First-principles data

crystal & system & functional & remark & result \\
\hline
a-Ge$_{35}$S$_{65}$ & - & r²SCAN+rVV10 & a learned potential made the glass & density 2.77 g/cc \\
a-(SiO$_{2}$)$_{0.684}$(La$_{2}$O$_{3}$)$_{0.23}$(Al$_{2}$O$_{3}$)$_{0.086}$ & - & r²SCAN+rVV10 & a learned potential made the glass & specific heat capacity in the harmonic approximation at 100 K 0.204 J/(g K); specific heat capacity in the harmonic approximation at 150 K 0.301 J/(g K); specific heat capacity in the harmonic approximation at 200 K 0.378 J/(g K); specific heat capacity in the harmonic approximation at 250 K 0.439 J/(g K); specific heat capacity in the harmonic approximation at room temperature 0.489 J/(g K); specific heat capacity in the harmonic approximation at 400 K 0.560 J/(g K) \\
amorphous Si55Y40B5 oxynitride with 43% N & - & r²SCAN+rVV10 & a learned potential made the glass & specific heat capacity in the harmonic approximation at 500 K 0.686 J/(g K); specific heat capacity in the harmonic approximation at 600 K 0.723 J/(g K) \\
a-Si$_{0.66}$Al$_{0.34}$O$_{0.563}$N$_{0.845}$ & - & r²SCAN+rVV10 & a learned potential made the glass; this method failed its lab check; its conductivities tend to be low & vibrational thermal conductivity at 100 K in the Allen–Feldman model 0.493 W/(m K); vibrational thermal conductivity at 150 K in the Allen–Feldman model 0.789 W/(m K); vibrational thermal conductivity at 200 K in the Allen–Feldman model 1.02 W/(m K); vibrational thermal conductivity at 250 K in the Allen–Feldman model 1.19 W/(m K); vibrational thermal conductivity at 400 K in the Allen–Feldman model 1.48 W/(m K); vibrational thermal conductivity at 500 K in the Allen–Feldman model 1.59 W/(m K) \\
amorphous Co71Ti15B14 & - & DFT (r2SCAN) & a learned potential made the glass & specific heat capacity in the harmonic approximation at 100 K 0.237 J/(g K); specific heat capacity in the harmonic approximation at 150 K 0.330 J/(g K); specific heat capacity in the harmonic approximation at 200 K 0.382 J/(g K); specific heat capacity in the harmonic approximation at 250 K 0.414 J/(g K); specific heat capacity in the harmonic approximation at room temperature 0.435 J/(g K); specific heat capacity in the harmonic approximation at 400 K 0.458 J/(g K) \\
a-Hf$_{16.67}$Si$_{16.67}$O$_{66.67}$ (at.%) & cobalt on the silicon site, mean over sites & hybrid DFT (HSE06) & this method missed its lab check; a learned potential made the glass & ε$_{vert}$(-1→-2) − E$_{VBM}$ 4.72 eV; unrelaxed charge transition level, energy below E$_{CBM}$, -1 → -2 in the -1 geometry 1.22 eV; ε$_{vert}$(-2→-1) − E$_{VBM}$ 1.26 eV; unrelaxed charge transition level, energy below E$_{CBM}$, -2 → -1 in the -2 geometry 4.68 eV; ε$_{vert}$(-3→-2) − E$_{VBM}$ 3.89 eV; unrelaxed charge transition level, energy below E$_{CBM}$, -3 → -2 in the -3 geometry 2.05 eV \\
amorphous Ge36Se64 & - & r²SCAN+rVV10 & a learned potential made the glass & Born effective charge averaged over Ge atoms 2.29 e; Born effective charge averaged over Se atoms -1.29 e \\
a-In$_{9}$As$_{29}$Sb$_{10}$Se$_{52}$ & - & r²SCAN+rVV10 & a learned potential made the glass & density 4.91 g/cc \\
a-Ta0.64Y0.31Ti0.05O2.17 & - & r²SCAN+rVV10 & a learned potential made the glass; this method failed its lab check; its conductivities tend to be low & vibrational thermal conductivity at 100 K in the Allen–Feldman model 0.376 W/(m K); vibrational thermal conductivity at 150 K in the Allen–Feldman model 0.507 W/(m K); vibrational thermal conductivity at 200 K in the Allen–Feldman model 0.601 W/(m K); vibrational thermal conductivity at 250 K in the Allen–Feldman model 0.669 W/(m K); vibrational thermal conductivity at 400 K in the Allen–Feldman model 0.784 W/(m K); vibrational thermal conductivity at 500 K in the Allen–Feldman model 0.822 W/(m K) \\
a-B$_{28}$C$_{35}$H$_{37}$ (at.%, mass density 2.288 g cm⁻³) & - & DFT (r2SCAN) & a learned potential made the glass & ε(0) 8.159 \\
amorphous Si54N25H21 at 2.555 g/cm³ & - & r²SCAN+rVV10 & a learned potential made the glass; this method failed its lab check; its conductivities tend to be low & vibrational thermal conductivity at 600 K in the Allen–Feldman model 0.922 W/(m K) \\
amorphous Hf59Si29Y12 oxide & - & r²SCAN+rVV10 & a learned potential made the glass & specific heat capacity in the harmonic approximation at 500 K 0.407 J/(g K); specific heat capacity in the harmonic approximation at 600 K 0.424 J/(g K) \\
a-Ge$_{6}$As$_{15}$S$_{79}$ & - & r²SCAN+rVV10 & a learned potential made the glass & specific heat capacity in the harmonic approximation at 100 K 0.322 J/(g K); specific heat capacity in the harmonic approximation at 150 K 0.415 J/(g K); specific heat capacity in the harmonic approximation at 200 K 0.476 J/(g K); specific heat capacity in the harmonic approximation at 250 K 0.514 J/(g K); specific heat capacity in the harmonic approximation at room temperature 0.539 J/(g K); specific heat capacity in the harmonic approximation at 400 K 0.567 J/(g K) \\
amorphous In76Si24 oxide & - & r²SCAN+rVV10 & a learned potential made the glass; this method failed its lab check; its conductivities tend to be low & κ$_{AF}$ at room temperature 0.662 W/(m K); thermal diffusivity α at room temperature 0.281 mm²/s \\
a-(SiO$_{2}$)$_{0.87}$(Al$_{2}$O$_{3}$)$_{0.085}$(Na$_{2}$O)$_{0.045}$ & - & r²SCAN+rVV10 & a learned potential made the glass; the cells have voids; this method failed its lab check; its conductivities tend to be low & vibrational thermal conductivity at 100 K in the Allen–Feldman model 0.430 W/(m K); vibrational thermal conductivity at 150 K in the Allen–Feldman model 0.599 W/(m K); vibrational thermal conductivity at 200 K in the Allen–Feldman model 0.718 W/(m K); vibrational thermal conductivity at 250 K in the Allen–Feldman model 0.805 W/(m K); vibrational thermal conductivity at 400 K in the Allen–Feldman model 0.963 W/(m K); vibrational thermal conductivity at 500 K in the Allen–Feldman model 1.02 W/(m K) \\
amorphous Si56Mg44 oxynitride with 21% N & - & r²SCAN+rVV10 & a learned potential made the glass & density 2.827 g/cc; E-modulus 120.681 GPa; average cation coordination 4.322; average bond length 1.854 Å; formation energy -2.573 eV/atom \\